Simulation summary

## Ag<sub>3</sub>Ga<sub>6</sub>Al (P-3m1)
DFT (r2SCAN) results
R(450 nm): 82 %
R(550 nm): 81 %
R(633 nm): 82 %
R(650 nm): 82 %

## Ti<sub>4</sub>C<sub>2</sub>BiSb (P-6m2)
DFT (r2SCAN) results
absorption cross section per particle volume (C<sub>abs</sub>/V) for a small sphere immersed in water, 400 to 700 nm: 16 μm²/μm³
absorption cross section per particle volume (C<sub>abs</sub>/V) for a small sphere immersed in water, 700 to 1350 nm: 5.5 μm²/μm³